DFT results

rMS-RPBEl run on IrPO4 (I4_1md) finished: V/N = 9.7 Å³ per atom
MACE-MPA-0 (machine-learned potential) run on Ti6Al2O (Fm-3m) finished: V/N = 15.2 Å³ per atom
PET-OMAD-S (machine-learned potential) run on Sr2Cu2Zn (Immm) finished: V/N = 23.5 Å³ per atom
rev-vdW-DF2 run on V5Pd (Cmmm), P = 3 GPa finished: V/N = 13.2 Å³ per atom